DFT results

Compound & Space group & Functional & Dimensionless spin-fluctuation-mediated repulsion μₛ \\
\hline
Ni$_{12}$Zn$_{3}$GaN$_{3}$ & R$\bar{3}$m, rhombohedral & LDA & 0.41 \\